Ni$_2$PdPtSi$_4$ (P1), P1 ordering, 33% unlike pairs | MACE-MPA-0 (machine-learned potential) | ΔE vs. Pm order: -1.414 meV/atom